First-principles data

rutile SnO₂, diffusion of interstitial Ru, path: the lowest for long-range travel, charge +2 by HSE06 (remark: a change of spin could lower the barrier; a rival form or path lies close; the supercell may bias an open shell's anisotropy; not checked against measurements) → strain derivative of the migration barrier for biaxial strain in the (001) plane (tensile positive) 169 meV/%, slope of the hopping barrier versus tensile strain for uniaxial loading along [100] 35 meV/%
HfSiO4 [I41/amd], Mo migration by the interstitial mechanism, path: the lowest for long-range travel along one line, charge +2 by HSE06 (remark: the supercell may bias an open shell's anisotropy; not checked against measurements) → strain derivative of the migration barrier for biaxial strain in the (001) plane (tensile positive) -146 meV/%, minimum strain derivative of the migration barrier over orientations, uniaxial stress along [100] (tensile strain positive) -81 meV/%, upper limit over orientations of the slope of hopping barrier versus tensile strain, uniaxial loading along [100] -58 meV/%
wurtzite BeO [P63mc], Ni migration by the vacancy mechanism, path: the lowest for long-range travel within one plane, on Be's site, paired with a vacancy of Be, charge -2 by PBEsol (remark: a rival form or path lies close; the supercell may bias an open shell's anisotropy; not checked against measurements) → strain derivative of the migration barrier for biaxial strain in the (001) plane (tensile positive) -112 meV/%, minimum strain derivative of the migration barrier over orientations, uniaxial stress along [100] (tensile strain positive) -109 meV/%, upper limit over orientations of the slope of hopping barrier versus tensile strain, uniaxial loading along [100] 31 meV/%